gas-phase reaction CH3NHCH2CH2N(CH3)CH3 → CH3N(CH3)CHCH2 + CH3NH2 | r²SCAN+rVV10//PBE0-D3(BJ) (remark: not checked against measurements) | reaction enthalpy ΔrH at T = 298 K 39.7 kJ mol⁻¹
neutral Be atom interacting with a neutral Zn atom in vacuum, lowest-energy state found, separate α and β spatial orbitals | scalar-relativistic r²SCAN | ⟨S**2⟩ at r = 0.1 Å 2.01 | ⟨S**2⟩ at r = 0.125 Å 2.01 | ⟨S**2⟩ at r = 0.15 Å 2.01 | ⟨S**2⟩ at r = 0.2 Å 2.02 | ⟨S**2⟩ at r = 0.25 Å 2.02 | ⟨S**2⟩ at r = 0.3 Å 2.02
perovskite CaTiO3 with 4 Zr for Ti in 8 formula units, one quasi-random cell, stress-free, space group P1 | HSE06 on r²SCAN+rVV10 geometries (remark: not checked against measurements) | calculated energy gap 4.61 eV
neutral C atom interacting with a neutral Ar atom in vacuum, lowest-energy state found, separate α and β spatial orbitals | scalar-relativistic PBE0 (remark: unlike r2SCAN's) | 2M_S at R = 0.1 Å 2
ZnO (zinc oxide), F–vacancy defect pair (F_O–V_Zn), charge 0, spin 1/2, about C1 symmetry, nucleus: O with 3 Zn at 2.00 to 2.01 Å, with the most spin | HSE06 | ¹⁷O A-tensor eigenvalue of smallest magnitude 69.9 MHz | principal component of A(¹⁷O) with the second-largest magnitude 70.1 MHz | ¹⁷O principal hyperfine coupling constant (largest in magnitude) -305 MHz | core-polarization contribution to the ¹⁷O isotropic hyperfine coupling constant 108 MHz
CH_S substitutional complex in monolayer 1T-SnS2 without substrate | rev-vdW-DF2 (remark: not checked against measurements) | formation energy when neutral (from graphite, H2 gas and α-S) 3.28 eV
C2* decomposition to 2 C* over molybdenum (111) | optB88-vdW//rev-vdW-DF2 (remark: not checked against measurements) | energy of reaction with all species adsorbed separately 0.76 eV
Ti_Hf at the 180° domain wall on (010) in polar orthorhombic HfO2 (space group Pca2_1), tetragonal mode preserved across the wall, polar layers in registry, charge state 0, defect at (0, 0, 0) in the nonpolar parent cell, one defect per 53 Å² of wall | r²SCAN+rVV10 | minimum Ti bond length at the lowest-energy domain-wall site 1.88 Å | Bader charge on Ti at the lowest-energy domain-wall site 2.36 e | shortest bond distance around Ti in the more stable domain 1.88 Å | Bader atomic charge of Ti in the domain where it is most stable 2.36 e
gaseous AlCl(NMe3), name: chloro(trimethylamine)aluminium | ωB97M-V//ωB97X-D3(BJ) | GS spin multiplicity 1
gas-phase ion-pair formation e⁻ + Ta(NtBu)(NEt2) → Ta(NtBu)⁻ + NEt2⁺ (rearranged) + e⁻ | ωB97M-V//ωB97X-D3(BJ) (remark: not checked against measurements) | thermodynamic threshold energy at 0 K 8.35 eV
amorphous SiO2 with 4.1 OH groups/nm², C atom (bonded to 3 H and N; one of 8 alike) of intact adsorbed Zr(NMe2)4, adsorbed at an areal density of 0.69/nm² | r²SCAN+rVV10 (remark: one small patch, and a learned potential made the glass; the surface is metastable, as it has a lower form; at best metastable, as a reacted form is lower) | minimum C–H bond length 1.09 Å | longest C–H bond 1.10 Å | d(C–N) 1.47 Å | height above the topmost non-hydrogen atom of the adsorbate-free surface 1.1 Å
gas-phase dissociative ionization e⁻ + HfCl3(Me-amd) → HfCl2(Me-amd) + Cl⁺ + 2 e⁻, Me-amd: N,N'-dimethylacetamidinato | r²SCAN-D4//ωB97X-D3(BJ) (remark: not checked against measurements) | thermodynamic threshold energy at 0 K 18.22 eV
Pca2₁ HfO2 with 12.5% Fe on cation sites, compensated by vacancies on 3.12% of O sites, σ = 0, one Hf28Fe4O62 SQS supercell, coherent polarization reversal with polar/spacer layer exchange | r²SCAN (remark: not checked against measurements; the band's highest image may be no saddle; an electronic state is unsure; another path to the same state is lower) | energy barrier for polarization reversal 96.5 meV per formula unit
the aqueous cleavage of the Si-O bond of Si(OH)2-O in the ring Si(OH)2O(SiH2O)3 (a cluster model of SiO2) by water (helped by H3PO4), 3 further explicit waters, etchant at 1 mol/L, associative path | LC-ωPBE-D3(BJ)/SMD//B3LYP-D4 (remark: this method missed its lab check) | ΔG‡(25 °C, largest rise from reactants or any earlier minimum) 93.3 kJ mol⁻¹ | log10 of the pseudo-first-order Eyring rate constant per bond in s⁻¹ at 25 °C and 1 mol/L etchant -3.6
gas-phase reaction WCl4 + H2 → WHCl3 + HCl | transition-state theory on PBE0-D3(BJ) (remark: not checked against measurements; oxidative addition wasn't searched) | log10 of the pseudo-first-order rate constant in s⁻¹ at 100 Pa of co-reactant and 200 °C -7.0 | log10 of the pseudo-first-order rate constant in s⁻¹ at 100 Pa of co-reactant and 300 °C -4.9 | log10 of the pseudo-first-order rate constant in s⁻¹ at 100 Pa of co-reactant and 400 °C -3.4
threefold-coordinated Ga atom with one dangling bond and three N neighbours, near the interface between Al2SiO5 and GaN(0001), 0.9 Å into the GaN from interface 1, the Ga face, (0001), of GaN against Al2SiO5, total charge 0, reaction: Ga• + H2 → Ga-H + H | HISS (remark: one path at one site in one model; the end was held apart, and is no minimum; the released atom ends up bonded, not free; not checked against measurements) | energy of the transition state relative to the final state 0.16 eV | total-energy change from initial to final state 0.45 eV
amorphous ternary oxide containing indium and gallium in a mole ratio of 1 to 1, O atom (bonded to 2 In and 2 Ga at 1.86 to 2.53 Å), defect-free quenched configuration #4 | HSE06 on r²SCAN geometries (remark: such values missed their lab check; a learned potential made the glass) | oxygen-17 quadrupolar coupling C_Q 4.10 MHz
W substituting for one Rh atom at a depth of 1.2 Å in Rh(110) | r²SCAN+rVV10 on rescaled rev-vdW-DF2 geometries (remark: the same calculation in rev-vdW-DF2 missed its lab check on pure metals) | formation energy of substitutional W on the Rh site (referenced to the elemental solids) -1.32 eV | segregation energy ΔE_seg referenced to a like site 5.2 Å beneath the surface (negative values favour this site) -0.23 eV
excess hydrogen atom in a-TiSi, mean across supercells, quantum tunneling not included | RPBE + harmonic transition-state theory on rescaled r²SCAN geometries and vibrations (remark: not checked against measurements; for H in metallic glasses such barriers are mostly above the measured ones; a learned potential made the glass; may be off by several orders of magnitude) | log10 diff. coeff. (m²/s) at 25 °C -23.9 | log10 diff. coeff. (m²/s) at 100 °C -20.3 | log10 diff. coeff. (m²/s) at 400 °C -14.1
the aqueous cleavage of the Si-N bond of Si(NH2)2F-NHSiH3 (a cluster model of silicon nitride) by HF with H3PO4, 3 further explicit waters, etchant at 1 mol/L, its parts already together, associative path | ωB97M-V/SMD//B3LYP-D4 (remark: this method missed its lab check; probably overstates the barrier, as another protonated group would leave first; ωB97M-V's Si-N barriers are far below those from measured etch rates) | gas-phase electronic component of the free-energy barrier at 25 °C 20.3 kJ mol⁻¹ | solvation part of ΔG_act (continuum model, T = 25 °C) 32.0 kJ mol⁻¹ | ZPE contribution to ΔG‡ at 25 °C -9.9 kJ mol⁻¹ | ΔH_therm contribution to ΔG‡(25 °C) 2.3 kJ mol⁻¹ | −TΔS contribution to ΔG‡ at 25 °C -6.6 kJ mol⁻¹
Pca2₁ ZrO2 with 6.25% Mg on cation sites, compensated by vacancies on 3.12% of O sites, zero external stress, one Zr30Mg2O62 SQS supercell, one domain, index 1 for the long axis and 3 for the polar axis, pointing along P relative to fluorite | r²SCAN (remark: not checked against measurements) | 33 component of the piezoelectric strain tensor d -0.4 pm/V | 31 component of the piezoelectric strain tensor d -0.1 pm/V | 32 component of the piezoelectric strain tensor d -3.6 pm/V | 15 component of the piezoelectric strain tensor d -0.3 pm/V | 24 component of the piezoelectric strain tensor d 13.0 pm/V | effective piezoelectric coefficient d33,f of a clamped film along c -1.63 pm/V
amorphous InGaZnO4 generated with a cooling rate of 3 K/ps, O atom (bonded to 1 In, 2 Ga and 1 Zn at 1.90 to 2.36 Å), defect-free quenched configuration #5 | LAK on r²SCAN geometries (remark: such values missed their lab check; a learned potential made the glass) | oxygen-17 quadrupolar coupling C_Q 4.57 MHz
a 2-atom Rh cluster on TiN(111), with a full layer of O in the places of the next N, lowest form found, unreacted with the surface | r²SCAN+rVV10 (remark: this method missed its lab check; rests on an intact structure that is metastable against reacting with the surface; an idealized termination) | energy gain per atom on clustering of isolated adatoms (positive if clustering is favourable) 0.19 eV | detachment energy of one atom to an isolated adatom 0.39 eV | excess energy per atom relative to the bulk metal 3.27 eV | binding energy per atom relative to free atoms (positive = bound) 2.52 eV
reaction AlH3I* + Cu* → AlH2I* + CuH* on Cu(111) | optB88-vdW//rev-vdW-DF2 (remark: the same calculation in rev-vdW-DF2 missed its lab check; a bond is so stretched that an adsorbate may be little more than its pieces) | activation energy Ea (reference: reactants adsorbed separately) 0.17 eV